First-principles data

| compound | system | functional | remark | E_TS relative to the gas-phase reactant [eV] |
|---|---|---|---|---|
| Si₂H₆* → SiH₃SiH₂* + H* step on an Rh(111) slab with 2.5 Me-amd per nm² already adsorbed | 1.57 nm² cell, Me-amd: N,N'-dimethylacetamidinate | rev-vdW-DF2 | this method missed its lab check on clean surfaces' barriers; the saddle has no imaginary mode on a rigid slab; the saddle is mainly another motion than the bond's breaking; further bonds break past the saddle | -0.06 |
| reaction Ru(PhEt)(chd)* → Ru(cyclo[C(CH2CH2)CHCHCHCHCH])(chd)* + H* on Ru(10-15) precovered with 11.8 H per nm² | 1.69 nm² cell, PhEt: ethylbenzene, chd: 1,3-cyclohexadiene | optB88-vdW//rev-vdW-DF2 | the same calculation in rev-vdW-DF2 missed its lab check on clean surfaces' barriers; any barrier to entering the layer is left out | -2.55 |